DFT results

Formula	Space group	Theory	Result
CuZrF6	P-1, no. 2	r2SCAN	elastic stiffness C45 -3.7 GPa; elastic stiffness C46 0.4 GPa; elastic stiffness C56 11.0 GPa
Ni2Rh5Pt	I4/mmm, no. 139	r2SCAN	elastic stiffness C11 440 GPa; elastic stiffness C12 127 GPa; elastic stiffness C13 195 GPa; elastic stiffness C33 374 GPa; elastic stiffness C44 165 GPa; elastic stiffness C66 94.5 GPa
CuFeSe4	P2/m, no. 10	r2SCAN	elastic stiffness C11 141 GPa; elastic stiffness C12 41.1 GPa; elastic stiffness C13 47.8 GPa; elastic stiffness C22 90.6 GPa; elastic stiffness C23 40.4 GPa; elastic stiffness C33 124 GPa
Ca2NiGe	R3m	r2SCAN+rVV10	elastic stiffness C11 85.0 GPa; elastic stiffness C12 30.4 GPa; elastic stiffness C13 13.0 GPa; elastic stiffness C33 38.7 GPa; elastic stiffness C44 6.3 GPa; elastic stiffness C14 2.8 GPa